Computed values

1. amorphous GaZnO_x (Ga/Zn = 5/1), Ga atom (bonded to 5 O at 1.86 to 2.04 Å) (the higher in coupling of 2 such), pristine structure from quench run 8: HSE06 on r2SCAN geometries (remark: such values missed their lab check; a learned potential made the glass) ⁷¹Ga QCC (C_Q) 12.6 MHz